Simulation summary

Ta4Nb2C3 (P3m1), P-on-C substitution (site 1 of 3), 1 in every 12 substituted by optB88-vdW -> electronic density of states near the Fermi level (within about 0.4 eV) 0.383 states/eV per atom
Pb3STe2 (C2/m) by DFT-r2SCAN -> bulk modulus B 47 GPa
hafnium disulphide (HfS2) (Fd-3m) by SG4 -> isotropic aggregate VP 3.786 km/s, S-wave velocity of the polycrystalline material 2.277 km/s, elastic Debye temperature θD 267.7 K
Hf3ZrN3 (R3m), As-on-N substitution (site 3 of 3), 1 in every 12 substituted by BEEF-vdW -> electronic density of states near the Fermi level (within about 0.4 eV) 0.438 states/eV per atom
orthorhombic potassium cyanide (Pmmn), (001)-oriented surface, film 5.3 angstroms in thickness by MVS -> conduction band minimum below the vacuum level 0.34 eV
ScAgTe2O8 (Cmmm) by DFT-r2SCAN -> length of lattice vector a 6.768 Å, b 7.185 Å, c 6.216 Å, density 5.889 g/cm^3, average nearest-neighbor distance ⟨dNN⟩ 1.970 Å, minimum atomic pair distance r_min 1.868 Å
B2Al8P2SbAs7 (Pm) by MACE-MPA-0 (machine-learned potential) -> formation energy -0.24 eV/atom
Ba2Zr6O13 (C2/m), neutral Ba-on-Zr antisite defect (site 2 of 3), 42-atom supercell, referenced to the pure elements by DFT-PBEsol -> defect formation enthalpy ΔHf -0.19 eV
SrYAgSe3 (C2/m) by DFT-HSE06 -> calculated largest gap near EF 1.600 eV, calculated HOMO-LUMO gap 1.600 eV
Cs4HBr3 (Cmmm) by DFT-PBEsol -> calculated largest gap near EF 3.123 eV, calculated HOMO-LUMO gap 3.123 eV
CuNbO3 (P-1) by DFT-r2SCAN -> length of lattice vector a 5.214 Å, b 5.281 Å, c 5.482 Å
zinc dibromide (ZnBr2), neutral Zn vacancy in a sheet, in the zinc-rich limit, using a cell of 36 atoms by DFT-PBEsol -> defect formation enthalpy ΔHf 4.00 eV
In4Al2B2Sb5As3 (Imm2) by DFT-PBEsol -> formation energy 0.17 eV/atom
Sr2CoTaO6 (Fm-3m), K-on-Sr substitution, 1 in every 8 substituted by PBEsol+SOC -> total spin magnetic moment of the cell 0.981 μB, largest atomic spin magnetic moment 0.188 μB, maximum on-site orbital magnetic moment (absolute value) 0.030 μB
ScCo6Ge4Si2 (P6/mmm), (10-11)-oriented surface, film 3.7 angstroms in thickness by DFT-PBEsol -> electronic density of states near the Fermi level (within about 0.2 eV) 0.867 states/eV per atom
ordered CsAu2As0.5P0.5 (Amm2) by N12 -> electron effective mass 0.20 mₑ
L12 Ni3Sn (Pm-3m), W substituting for Sn, 1 in 8 by PET-OMat-S (machine-learned potential) -> substitution energy 0.22 eV
MgMnAu2 (Fm-3m), (110)-oriented surface, film 6.8 angstroms in thickness by DFT-r2SCAN -> magnetization M 1.15 μB/atom
In2STe2 (Fdd2), neutral In vacancy, 30-atom cell, from the pure elements by DFT-PBEsol -> defect formation enthalpy ΔHf 1.95 eV
SrGe2O5 (P-1), neutral Sr vacancy, 48-atom simulation cell by DFT-HSE06 -> calculated largest gap near EF 2.256 eV, calculated HOMO-LUMO gap 1.620 eV, total spin magnetic moment of the cell 2 μB, largest atomic spin magnetic moment 0.778 μB
YAu2Ga2 (I4/mmm) by rMS-RPBEl (remark: doubtful: it includes the strain energy of another functional's geometry) -> formation energy -0.70 eV/atom
Ag2AsSe3 (Imm2), (010) surface, 6.0 Å film by DFT-r2SCAN (remark: doubtful) -> electronic density of states near the Fermi level (within about 0.2 eV) 0.349 states/eV per atom
Ti6W3Co2Ni (Cmmm) by DFT-HSE06 -> calculated band gap 0.00 eV
V7Sn (I4/mmm), Cr-on-vanadium substitution (8-fold site), 1 in every 28 substituted by DFT-HSE06 -> electronic density of states near the Fermi level (within about 0.4 eV) 0.739 states/eV per atom